Calculations on a neutral Cl interstitial in K2TlSbCl6 (R3) (30-atom cell, from the pure elements) with r2SCAN+D3(BJ) yield a defect formation energy of -0.31 eV.

With PET-MAD-S 1.6 (machine-learned potential), we obtain for a neutral Hf antisite on the Sc site in ScHfN₂ (scandium hafnium nitride) (R3̄m, no. 166) (28-atom cell, from the pure elements) a defect formation energy of 0.77 eV.

With r2SCAN, we obtain for a neutral vacant Co site in MgZrCo₄ intermetallic (F4̄3m, no. 216) (24-atom cell, from the pure elements) a defect formation energy of 1.66 eV.

With PET-OMat-S (machine-learned potential), we obtain for a neutral In antisite on the Al site in Li₂InAlSe₄ (lithium indium aluminum selenide) (I4̄2m, no. 121) (40-atom cell, from the pure elements) a defect formation energy of 0.88 eV.

With SevenNet-l3i5 (machine-learned potential), we obtain for a neutral vacant Ba site (site 1 of 2) in Ba₃TaSn₂O₉ (barium tantalum tin oxide) (P4/mmm, no. 123) (30-atom cell, from the pure elements) a defect formation energy of 3.56 eV.

With r2SCAN, we obtain for a neutral B interstitial in Mg₂Ni₃B (magnesium nickel boride) (R3̄m, no. 166) (24-atom cell, from the pure elements) a defect formation energy of 0.58 eV.

With HSE06, we obtain for a neutral vacant Sc site in ScAg₂GaS₄ (scandium silver gallium sulfide) (I4̄, no. 82) (32-atom cell, from the pure elements) (remark: doubtful: it includes the strain energy of another functional's geometry) a defect formation energy of 8.57 eV.

With SevenNet-l3i5 (machine-learned potential), we obtain for a neutral vacant As site (site 3 of 3) in As₃GaIn₄Sb₂ (Cm, no. 8) (30-atom cell, from the pure elements) a defect formation energy of 2.09 eV.

Calculations on a neutral vacant O site (site 2 of 4) in Cu₄In₃GaO₈ (copper indium gallium oxide) (P2/m, no. 10) (32-atom cell, from the pure elements) with r2SCAN yield a defect formation energy of 4.23 eV.

With HSE06, we obtain for a neutral vacant Zn site in YPd₂Zn₄ intermetallic (P4₂/mnm, no. 136) (28-atom cell, from the pure elements) (remark: doubtful: it includes the strain energy of another functional's geometry) a defect formation energy of 1.25 eV.

With BEEF-vdW, we obtain for a neutral vacant Cu site (10-fold site) in CaCuO₂ (calcium copper oxide) (Cmmm, no. 65) (32-atom cell, from the pure elements) (remark: doubtful: it includes the strain energy of another functional's geometry) a defect formation energy of 0.32 eV.

Calculations on a neutral vacant Ga site in Sc₄NiCu₂Ga intermetallic (R3̄m, no. 166) (32-atom cell, from the pure elements) with HSE06 (remark: doubtful: it includes the strain energy of another functional's geometry) yield a defect formation energy of 2.11 eV.